Computed values

HSE06 on r2SCAN geometries run on reduced-density amorphous InGaZnO4 (ρ = 5.24 g cm⁻³), O atom (bonded to 1 In, 1 Ga and 1 Zn at 1.85 to 2.12 Å), defect-free, quenched sample 5 (remark: such values missed their lab check; a learned potential made the glass) finished: ¹⁷O C_Q = 5.65 MHz